Simulation summary

## m-ZrO2, Si_Zr–Si_Zr complex, lowest-energy configuration for each charge state
DD-r2SCAN results
remark: not checked against measurements
relaxation volume (charge 0): -6.7 Å³
slope of the formation energy with tensile biaxial strain in the (001) plane (charge 0): 414 meV/%
slope of the formation energy with tensile strain under uniaxial stress along [100] (charge 0): 120 meV/%

## ordered Hf0.5Zr0.5O2 [Pc, no. 7], Mg_Hf–C_O complex, atomically ordered alloy, global-minimum geometry for each charge state q
r²SCAN results
remark: not checked against measurements
relaxation volume (charge -2, Fermi level at the valence band top): 7.4 Å³
relaxation volume (charge -2, Fermi level at the conduction band bottom): 3.2 Å³
slope of the formation energy with tensile biaxial strain in the (001) plane (charge -2, Fermi level at the valence band top): -56 meV/%
slope of the formation energy with tensile strain under uniaxial stress along [100] (charge -2, Fermi level at the valence band top): 115 meV/%